Computed values

Sc6CoSn2 (space group No. 189) was studied in r2SCAN, where its absorption of a small sphere in water (400 to 700 nm) equals 16 μm²/μm³ and its absorption of a small sphere in water (700 to 1350 nm) equals 6.6 μm²/μm³.